Calculated properties

cadmium sulfide (space group Cmc2_1) / HSE06 hybrid DFT / calculated E_gap 2.23 eV; vs expt.: CdS (phase not stated): band gap 2.4 eV (bulk macrocrystals)
InAl3As2P2 (space group Pmm2) / vdW-DF3-opt2 / mixing energy relative to InAl3As4 and InAl3P4 in the Pmm2 structure 8.549 meV/atom
In2SnBr2I2 (space group P-1), neutral Sn-on-In antisite, 35-atom cell / GGA-PBEsol (remark: doubtful) / cell spin magnetic moment 0.000 Bohr magnetons / maximum atom-resolved spin moment 0.000 Bohr magnetons
SrZnGa2Sn (space group Imm2), (100) surface plane, 8.9 Å film / r2SCAN meta-GGA / workfunction 3.92 eV
ordered Na0.5Li0.5BeP (space group P-3m1), (11-20) surface plane, 5.5 Å film / MS1 / calculated min. direct gap 1.919 eV
Y2Au4ZnGa3 (space group P-4m2), neutral Ga vacancy (5-fold site), 30-atom cell / r2SCAN meta-GGA / density of states within about 0.4 eV of the Fermi energy 0.465 states/eV per atom
ordered Cd0.125Zn0.875S0.625Se0.375 (space group P3m1), Sb at the S position (site 2 of 5), 1 in 15 / r2SCAN meta-GGA (remark: doubtful: the moment doesn't fit the electron count, so bands are partly filled on this k-mesh) / cell spin magnetic moment 0.750 Bohr magnetons / maximum atom-resolved spin moment 0.208 Bohr magnetons
NiAgCu2 (space group R3m) / r2SCAN meta-GGA (remark: doubtful: it includes the strain energy of another functional's geometry) / ΔE_f 0.16 eV per atom
NaZnP (space group P63/mmc) / r2SCAN meta-GGA / unit cell dimension a 4.007 Å / lattice constant c 8.583 Å
TaVO5 (space group Pnma), Cd at the vanadium position, 1 in 4 / BLYP (remark: doubtful) / calculated largest gap near E_F 0.964 eV
CrCoPt2 (space group I4/mmm), (100) surface, 5.6 Å film / r2SCAN meta-GGA (remark: not the ground state) / surface energy 2.14 J m-2
Mg3Cd3Se4Te2 (space group P1), neutral missing Cd atom (site 2 of 3), 24-atom cell / GGA-PBEsol (remark: doubtful: the moment doesn't fit the electron count, so bands are partly filled on this k-mesh) / cell spin magnetic moment 1.007 Bohr magnetons / maximum atom-resolved spin moment 0.161 Bohr magnetons